Calculated properties

YRh6B4 (P-6m2, #187) by r²SCAN → density ρ 9.51 g/cm³, formation energy with respect to competing phases 219 meV per atom, cohesion energy 6.00 eV atom⁻¹, density of states at the Fermi level 0.35 per eV per atom
CsAu2F7 (Cc, #9) by r²SCAN → density ρ 5.76 g/cm³, formation energy with respect to competing phases 30 meV per atom, cohesion energy 2.98 eV atom⁻¹
HgV2O6 (C2/m, #12) by r²SCAN → density ρ 5.53 g/cm³, formation energy with respect to competing phases -15 meV per atom, cohesion energy 5.04 eV atom⁻¹
NbS2Cl2 (C2/m, #12) by r2SCAN+D4 → density ρ 3.44 g/cm³, formation energy with respect to competing phases -56 meV per atom [observed: density 3.45 g/cm³ (monoclinic, X-ray density)]